Calculated properties

1. Ti2IrO6 [Pmma]: r²SCAN modulus of rigidity 107 GPa, Young's modulus (Y) 281 GPa